Computed values

With DFT-LDA, we obtain for an ultrathin sheet of HfSe2 (P63/mmc) (thickness of 2 layers) an ionization energy of 6.28 eV. With DFT (r2SCAN), we obtain for ScCu2N2I(11-20) (P-6m2) (thickness t = 4.8 Å) an average nearest-neighbor distance of 2.055 Å, a film thickness (nucleus to nucleus) of 4.984 Å and a minimum nearest-neighbour distance of 1.906 Å. Calculations on ordered Ba0.5Sr0.5ZrO3 (Fm-3m) with MS2 (remark: doubtful: it includes the strain energy of another functional's geometry) yield an E_form of -3.37 eV/atom. With rSCAN, we obtain for Ga-site Sn (SnGa) in zinc blende GaN (F-43m) (on 1 of 16 sublattice sites) (remark: doubtful: it includes the strain energy of another functional's geometry) a substitution energy E_sub of 2.91 eV. Calculations on Mg-site Cu (CuMg) (site 3 of 3) in ordered Mg0.5Zn0.5O (Pm) (on 1 of 6 sublattice sites) with DFT (r2SCAN) yield a total spin moment ms of the cell of 1 Bohr magnetons and a maximum atom-resolved spin moment of 0.667 Bohr magnetons. Calculations on ordered SnS0.5Se0.5 (Pmn21) with DFT (PBE) yield an E_form of -0.44 eV/atom. With DFT (r2SCAN), we obtain for SrPb(010) (Cmcm) (thickness t = 12.4 Å) an electronic DOS in a window of about ±0.2 eV centered on the Fermi energy of 0.367 states/eV per atom. With HSEsol, we obtain for ordered Hf0.5Zr0.5O2 (P-4m2) a calculated largest Eg near the Fermi energy of 5.890 eV and a calculated ε(lowest unoccupied) − ε(highest occupied) of 5.890 eV. With DFT-LDA, we obtain for Te-site Sb (SbTe) in ordered CdSe0.5Te0.5 (P-4m2) (25% Sb doping) (remark: doubtful) a unit-cell parameter c of 6.435 Å. Calculations on Ge3C(11-20) (R3m) (thickness t = 3.7 Å) with DFT (PBE) yield an ionization energy of 4.58 eV. With RPBE, we obtain for the (100) surface of rutile SnO2 (P42/mnm) (7.2 Å film) an electron affinity (EA) of 6.50 eV. In experiments on SnO2 (P42/mnm), the electron affinity is 4.8 eV. Calculations on a neutral H interstitial in Ni3Al5 (P4/mmm) (32-atom cell, Al-rich) with optB88-vdW (remark: doubtful: it includes the strain energy of another functional's geometry) yield an energy of formation of 0.91 eV. Calculations on Hf2VSe6 (C2/m) with PBE+D3(BJ) yield an E_form of -1.07 eV/atom. Calculations on RbTiPBr2(11-20) (P-6m2) (thickness t = 6.3 Å) with DFT (r2SCAN) yield an ionization energy of 4.74 eV. Calculations on Sc3InAlGaN6 (Cm) with DFT (r2SCAN) yield an incompressibility of 215 GPa. With PBE+D3(BJ), we obtain for Se-site Bi (BiSe) (next to 3 Mo) in ordered Mo0.5W0.5S1.5Se0.5 (P3m1) (on 1 of 6 sublattice sites) an a-axis lattice constant of 3.180 Å, a unit-cell parameter c of 24.80 Å, an average bond length at the dopant site (3 nearest neighbors) of 2.893 Å and a volumetric strain based on volume per atom of 1.152 %. With HSE06@PBE, we obtain for GaAl2PAs2(11-20) (P3m1) (thickness t = 5.9 Å) an electron affinity (EA) of 4.81 eV. With DFT (PBEsol), we obtain for ordered In0.5Ga0.5P (Cm) an a-axis lattice constant of 6.925 Å, a b of 3.998 Å, a unit-cell parameter c of 6.954 Å, a crystallographic density Dx of 4.508 g cm⁻³, an average nearest-neighbor distance of 2.402 Å and an average distance from P to its 4 nearest neighbors of 2.454 Å. Calculations on YGa2N3 (Cmc21) with DFT (PBEsol) yield a V/N of 13.1 Å3/atom. Calculations on Si-site Ga (GaSi) (site 2 of 2) in ScSi2TaO8 (I-4m2) (on 1 of 6 sublattice sites) with DFT (PBE) (remark: doubtful: the moment doesn't fit the electron count, so bands are partly filled on this k-mesh) yield a total spin moment ms of the cell of 0.781 Bohr magnetons and a maximum atom-resolved spin moment of 0.103 Bohr magnetons. With rVV10, we obtain for a sheet of GePtS2Se2 (P2/m) (2 layers) an ionization energy of 5.83 eV. With DFT (PBEsol), we obtain for wurtzite CdS(10-10) (P63mc) (thickness t = 3.6 Å) a calculated smallest valence-to-conduction band gap at the same k-point of 1.963 eV. In experiments on bulk CdS (greenockite, P63mc), the band gap is 2.4 eV. Calculations on Na2PtAs2 (Cmcm) with PET-OMat-S (machine-learned potential) yield a V/N of 22.9 Å3/atom. Calculations on the (0001) surface of hcp Ge (P63/mmc) (7.5 Å film) with PET-OMat-S (machine-learned potential) yield a surface energy of 0.43 J/m². In the lab, Ge (Fd-3m) shows a surface energy of 1.06 J/m² ({111} implied).